Calculated properties

Task: estimate the RPBE at r²SCAN's lattice result for a complex of a monovacancy and the H interstitial in diamond cubic Si (Fd-3m) (charge 0, Cs symmetry, local vibrational mode: the highest of 3, mainly a stretch of Si-H).
Answer: harmonic vibrational frequency (64-site supercell, single k-point) 2057 cm-1